When rhombohedral Ca₂NBr [R-3m] is calculated with r2SCAN, the formation enthalpy is -1.64 eV atom⁻¹.
We ran r2SCAN on Pd5InSi [P4/mmm] and found that its formation enthalpy is -0.61 eV atom⁻¹.
When lithium niobite (NbLiO₂) is calculated with r2SCAN, the formation enthalpy is -2.62 eV atom⁻¹.
We ran r2SCAN+rVV10 on Ba2OTe [P4/nmm] and found that its formation enthalpy is -2.52 eV atom⁻¹.
We ran r2SCAN on AuGaO2 [P63/mmc] and found that its formation enthalpy is -1.33 eV atom⁻¹.
When orthorhombic Ti₃Nd₂O₈I₂ [Pbcn] is calculated with r2SCAN+rVV10, the formation enthalpy is -3.14 eV atom⁻¹.
When Hf6C5O [C2/m] is calculated with r2SCAN, the formation enthalpy is -1.42 eV atom⁻¹.
We ran r2SCAN on ZrSnTe4 [P2/m] and found that its formation enthalpy is -0.56 eV atom⁻¹.
We ran r2SCAN+rVV10 on RbBeAs [P63/mmc] and found that its formation enthalpy is -0.50 eV atom⁻¹.
When rhombohedral VGa₃O₇ [R3m] is calculated with r2SCAN+U, the formation enthalpy is -2.20 eV atom⁻¹.
We ran r2SCAN+U on orthorhombic Ti₃GeO₈ [C222] and found that its formation enthalpy is -2.93 eV atom⁻¹.
When tetragonal SnAlAgTe₄ [I-4] is calculated with r2SCAN+rVV10, the formation enthalpy is -0.30 eV atom⁻¹.